Simulation summary

[r²SCAN] hexagonal ordered Hf0.4Zr0.6B2 (No. 191): magnetic moment per atom = 0.00 μB/atom
[G₀W₀@r²SCAN] trigonal Mo2F (No. 164): hot-electron lifetime at 2 eV (G0W0) = 4.8 fs, G0W0 electron inelastic scattering length at 2 eV = 2.2 nm, G0W0 electron inelastic scattering length at 5 eV = 1.1 nm, quasihole lifetime at 2 eV from one-shot GW = 4.0 fs, inelastic scattering length of holes at 2 eV in the G0W0 approximation = 0.9 nm